Calculated properties

DD-r²SCAN run on beta-gallium oxide (C2/m), substitutional K impurity at the Ga site, Ga site with O coordination number 4 and average bond distance 1.84 Å, supercell moment 4 μB for charge +2, 3 μB for charge +1, metastable atomic arrangement for charge +1 (remark: the same atoms are lower as another defect; the spin is unsure; the host also self-traps holes; such barriers missed their lab check, and real ones can be far lower) finished: ΔEb for hole capture, q = +1 (classical, from potential energy curves along the configuration coordinate) = 0.01 eV, hole capture barrier from Marcus theory (initial charge state +1) = 0.01 eV
HSE06 on r²SCAN geometries run on AlAs (space group F-43m) doped with Se to 1.4×10²¹ cm⁻³ (6.25% substitution of As), without spin-orbit coupling, periodic arrangement of neutral dopant atoms, undoped bulk r2SCAN cell dimensions (remark: not checked against measurements) finished: electron Fermi energy (EF − Ec) with the donors replaced by host atoms and their electrons compensated by jellium = 0.514 eV